DFT results

| Formula | Symmetry | System | Method | Remark | Result | measured |
|---|---|---|---|---|---|---|
| rhombohedral YAlO3(11-20) | R-3c | 10.5 Å film | HSE06 | - | calculated minimum direct band gap 5.665 eV | - |
| alpha-cristobalite SiO2 | P41212 | (001) surface, 5.3 Å film | LDA | doubtful: it includes the strain energy of another functional's geometry | surface energy σ 2.18 J/m2 | SiO2 (amorphous): mean surface energy 0.26 J/m² (296 K, total surface energy, anhydrous, heat of solution) |
| trigonal Mg4Ta2Se9 | P-3c1 | neutral oxygen interstitial (O_i), 30-atom cell, from the pure elements | SevenNet-l3i5+D3(BJ) (machine-learned potential) | - | E_form -2.01 eV | - |
| monoclinic In2Ga3AlAs6 | Cm | - | LDA | - | mean atomic volume 23.9 Å³ per atom | - |